First-principles data

DFT-r2SCAN predicts that Ga3ZnAu4La2 [C222, No. 21] has a cell parameter a of 6.337 angstrom, a b-axis length of 6.347 angstrom and a c of 10.34 angstrom.

DFT-r2SCAN gives Cr substituting for V in Nb2V2C3 [C2/m] (16.7% Cr) a cell parameter a of 10.39 angstrom, a b-axis length of 3.069 angstrom, a c of 5.210 angstrom, an average bond length at the dopant site (4 nearest neighbors) of 1.985 angstrom and a lattice volume change on a per-atom basis of -0.580 %.

DFT-r2SCAN gives HfBeSi [P6_3/mmc, No. 194] a cell parameter a of 3.698 angstrom and a c of 7.099 angstrom.

r2SCAN+rVV10 gives Se-site P (P_Se) (site 2 of 2) in Mo4S3Se2Te3 [Pm, No. 6] (1 in 4) a cell parameter a of 5.763 angstrom, a b-axis length of 3.353 angstrom, a c of 13.29 angstrom, an average bond length at the dopant site (3 nearest neighbors) of 2.392 angstrom and a lattice volume change on a per-atom basis of -1.465 %.

DFT-r2SCAN predicts that Ge-site Ga (Ga_Ge) (site 2 of 3) in AlCu3Ca2Ge4 [P-4m2, No. 115] (5% Ga) has a cell parameter a of 4.043 angstrom, a c of 10.80 angstrom, an average bond length at the dopant site (4 nearest neighbors) of 2.509 angstrom and a lattice volume change on a per-atom basis of -0.131 %.

DFT-r2SCAN gives In2NiTe4 [I-4, No. 82] a cell parameter a of 6.037 angstrom and a c of 12.32 angstrom.

DFT-r2SCAN gives Sn3Pd4Mg2 [C2/m, No. 12] a cell parameter a of 7.886 angstrom, a b-axis length of 4.569 angstrom, a c of 9.573 angstrom, a ρ of 8.327 g/cm³, an average nearest-neighbor distance of 2.731 angstrom and an angle β between the conventional lattice vectors a and c of 106.3 °.

DFT-r2SCAN predicts that In-site Hg (Hg_In) (6-fold site) in brownmillerite In2Sr2O5 (1 in 8) has a cell parameter a of 15.97 angstrom, a b-axis length of 6.083 angstrom, a c of 5.828 angstrom, an average bond length at the dopant site (6 nearest neighbors) of 2.287 angstrom and a lattice volume change on a per-atom basis of 0.827 %.